Calculated properties

## Ru (P63/mmc), migration of a substitutional Rh impurity atom into a neighboring V_Ru, hop length 2.7 Å, hop vector (1, 1, 0) in units of the lattice vectors a, b, c
DFT (PBEsol) results
remark: not checked against measurements
activation barrier for the jump: 2.32 eV